Calculated properties

Crystal; Space group; Theory; Remark; Result
NiLaBaS3; Cmcm, no. 63; r2SCAN+rVV10; -; "elastic constant (C11) 121 GPa; elastic constant (C12) 41.5 GPa; elastic constant (C13) 23.4 GPa; elastic constant (C22) 60.8 GPa; elastic constant (C23) 36.2 GPa; elastic constant (C33) 109 GPa"
Ba5Ge2N6; C2/c, no. 15; r²SCAN; -; "electron mass (along b) 0.37 m_e; electron mass (at 12° from c) 0.42 m_e; electron mass (at 12° from the normal to the bc plane) 0.46 m_e"
TaRhP; Pnma; r²SCAN; -; "field gradient Vzz (P) 1.27 ×10²¹ V/m²; field gradient's asymmetry (P) 0.43"
AgSO4; Pnma, no. 62; r²SCAN; -; "electron mass (along b) 2.2 m_e; electron mass (along c) 2.5 m_e; electron mass (along a) 3.0 m_e"
Y4CaSe5; R-3m, no. 166; r²SCAN; metallic, and in good metals electrons carry most of the heat; "bulk over shear modulus 2.07; longitudinal sound speed 4.76 km/s; transverse sound speed 2.58 km/s; mean sound speed 2.88 km/s; Debye temperature 296 K; minimum lattice thermal conductivity 0.66 W/(m K)"
SrCaAuSi3; Fmmm; r²SCAN; -; mean interband ε2 from 800 to 2500 nm 15
CdLaRbS3; Cmcm, no. 63; r2SCAN+rVV10; -; "band centre from the valence band top (filled shells, Cd 4d) -7.59 eV; electrons per atom (filled shells, S 3p) 5.0; band centre from the valence band top (filled shells, S 3p) -1.25 eV"
Ga3Sc10As3; P-62m, no. 189; r²SCAN; -; "quadrupole coupling size (As) 49.8 MHz; highest NQR line (As) 25.2 MHz"
Hf3MnIr2; Cmmm; r²SCAN; -; resistivity times mean free path along worst axis 31.4 ×10⁻¹⁶ Ω m²
Pu2CsO8; P1, no. 1; HSE; -; theoretical least direct gap 2.35 eV
PtPdCa2H6; Fm-3m, no. 225; r²SCAN; -; formation energy -0.60 eV per atom
Na2CaPuCl8; P2/m; r2SCAN+rVV10; -; magnetisation 0.14 T